Simulation summary

Formula & Space group & Theory & Volume [Å³/atom] \\
\hline
trigonal Cd2SSe & P3m1 & GGA-PBE & 27.9 \\